Computed values

We ran r²SCAN+rVV10 on single Na atom on Se-deficient freestanding monolayer 1T-PtSe$_2$, with a closest pair of Se atoms removed from the top and bottom surfaces (at the transition state for passing through) and found that its sheet deformation energy is 2.32 eV.